Calculated properties

crystal  symmetry  functional  result
YbCdTiSbO₇  Imma  DFT-r2SCAN  mean Bader effective charge QB of Yb 2.20 e; mean Bader effective charge QB of Cd 1.37 e; mean Bader effective charge QB of Ti 2.40 e; mean Bader effective charge QB of Sb 3.11 e; mean Bader effective charge QB of O -1.30 e
SrPtZn  P4/nmm  DFT-r2SCAN  mean Bader effective charge QB of Sr 1.35 e; mean Bader effective charge QB of Pt -1.65 e; mean Bader effective charge QB of Zn 0.30 e
Hg3Tl4O2  C2/m  r2SCAN+rVV10  mean Bader effective charge QB of Hg -0.06 e; mean Bader effective charge QB of Tl 0.61 e; mean Bader effective charge QB of O -1.12 e
TbNi₄Cd  F4̄3m  DFT-r2SCAN  mean Bader effective charge QB of Tb 1.47 e; mean Bader effective charge QB of Ni -0.39 e; mean Bader effective charge QB of Cd 0.09 e
C₁₇H₁₄Cl₂O₄  P1̄  r2SCAN+rVV10  mean Bader effective charge QB of C 0.26 e; mean Bader effective charge QB of H 0.05 e; mean Bader effective charge QB of O -1.19 e; mean Bader effective charge QB of Cl -0.19 e
Sc₈CoIn₃  P6₃mc  DFT-r2SCAN  mean Bader effective charge QB of Sc 1.30 e; mean Bader effective charge QB of Co -3.21 e; mean Bader effective charge QB of In -2.40 e
YV₆Ge₆  P6/mmm  DFT-r2SCAN  mean Bader effective charge QB of Y 1.58 e; mean Bader effective charge QB of V 0.67 e; mean Bader effective charge QB of Ge -0.94 e
AcScO₃  Imma  DFT-r2SCAN  mean Bader effective charge QB of Sc 2.07 e; mean Bader effective charge QB of Ac 2.25 e; mean Bader effective charge QB of O -1.44 e
BaPtAs₂  Cm  r2SCAN+rVV10  mean Bader effective charge QB of Ba 1.33 e; mean Bader effective charge QB of Pt -0.62 e; mean Bader effective charge QB of As -0.36 e
Li₂CePN  I4/mcm  DFT-r2SCAN  mean Bader effective charge QB of Li 0.87 e; mean Bader effective charge QB of Ce 1.81 e; mean Bader effective charge QB of P -1.84 e; mean Bader effective charge QB of N -1.71 e
C8H12N2NiO4S  Pmc21  r2SCAN+rVV10  mean Bader effective charge QB of N -1.13 e; mean Bader effective charge QB of H 0.18 e; mean Bader effective charge QB of Ni 1.29 e; mean Bader effective charge QB of C 0.05 e; mean Bader effective charge QB of O -1.40 e; mean Bader effective charge QB of S 4.05 e
Sr₃Ni₂Ir₇  R3̄m  DFT-r2SCAN  mean Bader effective charge QB of Sr 1.35 e; mean Bader effective charge QB of Ni 0.14 e; mean Bader effective charge QB of Ir -0.62 e
Ba₃VO₅  P4/ncc  r2SCAN+U  mean Bader effective charge QB of Ba 1.55 e; mean Bader effective charge QB of V 2.02 e; mean Bader effective charge QB of O -1.33 e
AgIn(SeO₃)₂  Pnma  DFT-r2SCAN  mean Bader effective charge QB of Ag 0.74 e; mean Bader effective charge QB of In 2.07 e; mean Bader effective charge QB of Se 2.07 e; mean Bader effective charge QB of O -1.16 e
beta-YAl3  R-3m  DFT-r2SCAN  mean Bader effective charge QB of Y 1.37 e; mean Bader effective charge QB of Al -0.46 e
Cs₂OSeCl₄  Cmcm  r2SCAN+rVV10  mean Bader effective charge QB of Cs 0.88 e; mean Bader effective charge QB of O -1.01 e; mean Bader effective charge QB of Se 1.64 e; mean Bader effective charge QB of Cl -0.60 e